Calculations on rhombohedral Mg2TiGeO6 (space group R3) (at a pressure of 10 GPa) with r²SCAN yield an electron effective mass m* of 1.71 m_0.
With PBE, we obtain for Sc2GaYN4 (space group Imm2) an electron effective mass m* of 0.24 m_0.
With PBEsol, we obtain for orthorhombic ordered CdSe0.5S0.5 (space group Pmn2_1) an electron effective mass m* of 0.07 m_0.
Calculations on γ-Sn3N4 (at a pressure of 3 GPa) with GLLB-SC yield an electron effective mass m* of 0.13 m_0.
With PBEsol, we obtain for orthorhombic Li2CdSnS4 (lithium cadmium tin sulfide) (space group Pmn2_1) (+3.6% biaxial (001) strain at constant perpendicular cell length) an electron effective mass m* of 0.25 m_0.
Experimentally, unstrained SiC (3C, F-43m) has an electron mass of 0.32 m_e (conductivity). Calculations on 3C-SiC (space group F-43m) (uniaxial strain ∥ [110]: +1%) with LDA (VWN) yield an electron effective mass m* of 0.30 m_0.
Calculations on monoclinic Bi4Ti3O12 (bismuth titanium oxide) (space group C2/m) ((001) plane strained biaxially by -0.8%) with PBE yield an electron effective mass m* of 0.54 m_0.
With PBE+D3, we obtain for triclinic GeSiS2Se2 (space group P1) (P1-ordered, unlike-pair fraction 58%) an electron effective mass m* of 0.81 m_0.